Computed values

HSE06 hybrid DFT gives B2 YbZn a calculated band gap of 0.0 eV.